At the hybrid DFT (HSE06) level, Ir_{Si} in a-Si–N–O (36.4 at.% Si, 18.2 at.% N and 45.5 at.% O) (average over sites) (remark: this method failed its lab check in oxides; a learned potential made the glass; HSE06 spreads holes too much in silica) shows a transition level ε(+/0) measured from the VBM of 0.90 eV, a transition level ε(+/0) measured down from the CBM of 4.55 eV, a transition level ε(0/−) measured from the VBM of 2.62 eV, a transition level ε(0/−) measured down from the CBM of 2.83 eV, a transition level ε(−/2−) measured from the VBM of 4.54 eV and a transition level ε(−/2−) measured down from the CBM of 0.91 eV.

According to r2SCAN+rVV10, amorphous Zr56Ti44 oxide (remark: a learned potential made the glass) has a cv (harmonic, 100 K) of 0.193 J/g·K, a cv (harmonic, 150 K) of 0.314 J/g·K, a cv (harmonic, 200 K) of 0.410 J/g·K, a cv (harmonic, 250 K) of 0.481 J/g·K, a cv (harmonic, 300 K) of 0.533 J/g·K and a cv (harmonic, 400 K) of 0.599 J/g·K.